crystal, symmetry, case, method, remark, result
tungsten ditelluride (WTe₂), -, "ultrathin sheet, biaxial in-plane strain ε = +1.6%", PBEsol, -, strain energy per atom 5.890 meV/atom; mean in-plane stress (σxx + σyy)/2 (negative in compression) 1.677 N/m
BaHfO₆SrTi, Pmm2, biaxially strained by -1.5% in the (001) plane, LDA, -, strain energy per atom 7.637 meV/atom; half-trace of the in-plane stress tensor (compression negative) -6.186 GPa
trichromium silicide (Cr₃Si), Fm-3m, biaxially strained by +2% in the (110) plane, MACE-MPA-0 (machine-learned potential), -, strain energy per atom 7.429 meV/atom; half-trace of the in-plane stress tensor (compression negative) 5.025 GPa
S₃SeSn₂, P3m1, biaxially strained by +1% in the (0001) plane, optB88-vdW, -, strain energy per atom 1.886 meV/atom; half-trace of the in-plane stress tensor (compression negative) 1.204 GPa
N₅Nb₂TaZr₂, Imm2, +1% uniaxial strain parallel to [100], PBE, doubtful, strain energy per atom 1.009 meV/atom
alpha-Si3N4, P31c, +1.6% uniaxial strain along [11-20], PBE, -, strain energy per atom 2.487 meV/atom; uniaxial stress σ (positive in tension) 5.098 GPa
Pt₅Rh₃, I4/mmm, biaxially strained by +0.5% in the (001) plane, PET-OMat-S (machine-learned potential), -, strain energy per atom 0.610 meV/atom; half-trace of the in-plane stress tensor (compression negative) 1.235 GPa
GaHg₂Ni₃, P4/mmm, -0.75% uniaxial strain parallel to [110], PET-OMat-S (machine-learned potential), -, strain energy per atom 0.265 meV/atom; uniaxial stress σ (positive in tension) -0.773 GPa
MgO₄SiZn, Imma, -2.4% uniaxial strain parallel to [010], MACE-MPA-0 (machine-learned potential), -, strain energy per atom 4.042 meV/atom; uniaxial stress σ (positive in tension) -5.527 GPa
ilmenite-type lithium metaarsenate, -, biaxially strained by +0.8% in the (0001) plane, PET-OMAD-S (machine-learned potential), -, strain energy per atom 1.473 meV/atom; half-trace of the in-plane stress tensor (compression negative) 3.012 GPa
zinc-blende CdS, F-43m, -3% uniaxial strain along [001], PBEsol+D3(BJ), -, strain energy per atom 1.624 meV/atom; uniaxial stress σ (positive in tension) -0.665 GPa
BrCl₂CsPb, P4/mmm, biaxially strained by -2.4% in the (100) plane, PBE, -, strain energy per atom 8.077 meV/atom; half-trace of the in-plane stress tensor (compression negative) -1.433 GPa
Ge₇Sn₃, R3m, biaxially strained by +0.75% in the (0001) plane, PET-OMat-S (machine-learned potential), -, strain energy per atom 0.944 meV/atom; half-trace of the in-plane stress tensor (compression negative) 0.716 GPa
AlInGa4As6, Cm, +1.2% biaxial strain in the (001) plane, PBE, -, strain energy per atom 3.298 meV/atom; half-trace of the in-plane stress tensor (compression negative) 1.490 GPa
Al₃GaO₆, R-3, biaxially strained by +1% in the (0001) plane, MACE-MPA-0+D3(BJ) (machine-learned potential), -, strain energy per atom 3.110 meV/atom; half-trace of the in-plane stress tensor (compression negative) 5.168 GPa
palladium (Pd), -, biaxially strained by -2% in the (110) plane, MEAM (force field), -, strain energy per atom 9.412 meV/atom; half-trace of the in-plane stress tensor (compression negative) -5.073 GPa